Q: What does ωB97X-D3(BJ) give for the gas-phase ligand exchange Ru(CH3)Cp(CO)2 + Zn(C2H5)2 → Ru(C2H5)Cp(CO)2 + Zn(C2H5)(CH3)?
A: The new Ru–C bond length in the first product is 2.13 Å, the Mayer bond order of the new Ru-C bond in the first product is 0.91, the Hirshfeld partial charge on the Ru atom of the first product is 0.33 e, the length of the new zinc–carbon bond in the second reaction product is 1.94 Å, the Mayer bond index for the Zn-C bond formed in the second product is 1.01 and the Hirshfeld charge of the zinc atom in the second product is 0.48 e.